First-principles data

| Formula | Case | Theory | Remark | d_min(H_molecule–W_surface) [Å] | Vertical distance of the precursor's Hf above the undisturbed layer's highest heavy atom [Å] | q_Bader of the adsorbed molecule [e] |
|---|---|---|---|---|---|---|
| clean W(110) surface | (cyclopentadienyl)tris(dimethylamido)hafnium adsorbed on a full inhibitor layer of CF3COOH (bound by CF3COOH → C2OF3* + O* + ½ H2; 3.4 per nm²), supercell area of 1.48 nm² | r2SCAN+rVV10 | the adsorbed precursor is ionized, so this holds only at about one per cell | 2.94 | 2.2 | 0.48 |